[r²SCAN] cubic BAs, H_i defect, q = -1: shortest H–B interatomic distance = 1.20 Å, H–B stretching force constant for the nearest B atom = 16.7 eV/Å², H–B distance (2nd to 4th nearest B atoms) = 2.21 Å, H–B stretching force constant for the 2nd to 4th nearest B atoms = 0.3 eV/Å², shortest H–As distance around H (×3) = 2.33 Å, harmonic hydrogen–arsenic stretch constant for the 3 closest arsenic atoms = 2.1 eV/Å²